DFT results

Calculations on the reaction O-H* + Hf(OiPr)4 → O-Hf(OiPr)3* + iPrOH (Hf(OiPr)4 = tetraisopropoxohafnium) at a full inhibitor layer of (dimethylamino)trimethylsilane (bound by SiMe3(NMe2) + H* → SiC3H9* + C2H7N; 2.5 per nm²) on amorphous HfO2 with 6.7 OH per nm² (1.19 nm² cell) with r2SCAN+rVV10 (remark: not checked against measurements; a surface atom is drawn up, over an unknown barrier; one patch of a glass that a learned potential made) yield a reaction energy with the products still adsorbed, referenced to the separated reactants of -0.40 eV and an overall energy change of reaction from isolated reactants to isolated products of 0.34 eV.
With transition-state theory on optB88-vdW//r2SCAN+rVV10, we obtain for tetrakis(dimethylamido)hafnium adsorbed on a full inhibitor layer of aniline (bound by aniline → C6H6N* + ½ H2; 4.0 per nm²), less one molecule per cell, on (2×2) oxygen-covered Ru(0001) surface (¼ ML in threefold hcp sites) (cell footprint 1.76 nm², gas pressure set to 10 Pa) (remark: not checked against measurements; with estimated vibrations) a lg θ$_{eq}$ for molecular adsorption at 250 °C, with no reactions considered of -3.3.
Calculations on H2 adsorbed on amorphous SiO2 with 4.1 OH per nm², carrying the product of O-H* + Ru(acac)2(CO)2 → O-Ru(acac)(CO)2* + Hacac (cell footprint 1.45 nm², gas pressure set to 10 Pa) with transition-state theory on HSE06-D3(BJ)//r2SCAN+rVV10 (remark: not checked against measurements; one patch of a glass that a learned potential made; the precursor's own reaction is doubtful; the slab has a lower form) yield a lg θ$_{eq}$ for molecular adsorption at 250 °C, with no reactions considered of -4.8.
Calculations on the reaction Hf(NMe2)4 → C8H23HfN4* + H* (by C-H scission, on the surface's metal atoms; Hf(NMe2)4 = tetrakis(dimethylamido)hafnium) at a full inhibitor layer of aniline (bound by aniline → C6H6N* + ½ H2; 3.5 per nm²) on (110)-oriented W with a (2×1) superstructure of O in threefold hollows (one O per two surface W atoms) (lateral cell area: 1.70 nm²) with r2SCAN+rVV10 yield a net Bader charge of the reacting W atom at the TS of 0.46 e, a net Bader charge of the reacting C atom at the TS of 0.60 e and a net Bader charge of the reacting H atom at the TS of -0.27 e.
With transition-state theory on r2SCAN+rVV10, we obtain for the reaction EtI → I* + C2H5* (EtI = iodoethane) on clean TiN (100) facet (cell footprint 1.16 nm², gas pressure set to 10 Pa) (remark: this method missed its lab check on sticking probabilities; no saddle was found; the product can fall back, so it assumes a further step that takes 1 s) a common logarithm of the net per-site reaction rate in s⁻¹ at 150 °C, competition from other reactions ignored of 4.3, a common logarithm of the net per-site reaction rate in s⁻¹ at 250 °C, competition from other reactions ignored of 4.3, a common logarithm of the net per-site reaction rate in s⁻¹ at 350 °C, competition from other reactions ignored of 4.2 and a common logarithm of the net per-site reaction rate in s⁻¹ at 450 °C, competition from other reactions ignored of 2.9.
With transition-state theory on r2SCAN+rVV10, we obtain for triisobutylaluminium adsorbed on a full inhibitor layer of aniline (bound by aniline → C6H6N* + ½ H2; 5.4 per nm²), less one molecule per cell, on clean (111) surface of copper (cell footprint 1.48 nm², gas pressure set to 10 Pa) (remark: not checked against measurements; with estimated vibrations) a lg θ$_{eq}$ for molecular adsorption at 250 °C, with no reactions considered of -9.9.